DFT results

rev-vdW-DF2 run on clean 2×1-reconstructed Si(001) surface, band of the Si-H stretch of SiH bonded to C and two Si (one mode per cell) at the reacting site after the step Si2H6(g) → Si2H5* + H* (at the two atoms of one dimer (bare Si and bare C)), 2.4 nm² surface cell (remark: not checked against measurements; the product may have lower forms) finished: infrared band strength per cell for out-of-plane polarisation = 6.9 km/mol